* HgGaAlSiAs4 (I-4): r2SCAN bulk modulus B 71 GPa